Calculated properties

Q: What does PET-OMat-S (machine-learned potential) give for TaAgCu (space group P4/nmm)?
A: The ΔHf is 0.07 eV per atom.

Q: What does DFT (PBEsol) give for Hg2CrAl3O8 (space group R-3m)?
A: The ΔHf is -2.09 eV per atom.

Q: What does hybrid DFT (HSE06) give for CsLiTeBr4Cl2 (space group C2)?
A: The ΔHf is -1.14 eV per atom.

Task: estimate the PET-MAD-S 1.6 (machine-learned potential) result for Sc2S2Te (space group Immm).
Answer: ΔHf -1.96 eV per atom